First-principles data

* Fe1 Mo12 Si3 [Pmmm, no. 47]: r²SCAN E_f -0.23 eV per atom
* CsScHf3Te2S6 [P-3m1]: r2SCAN+rVV10 E_f -1.72 eV per atom
* Ba1 Ir1 O2 [Cmcm, no. 63]: r²SCAN E_f -1.77 eV per atom
* O12 Ta2 Y5 [C2/m, no. 12]: r2SCAN+rVV10 E_f -3.68 eV per atom
* CsGd2Ru6Si4As2 [I4/mmm]: r²SCAN E_f -0.81 eV per atom
* B1 Ir1 Mo1 [Pnma, no. 62]: r²SCAN E_f -0.33 eV per atom
* SrCaZr2O6 [R-3]: r²SCAN E_f -3.55 eV per atom
* orthorhombic perovskite HoGaO3: r²SCAN E_f -3.04 eV per atom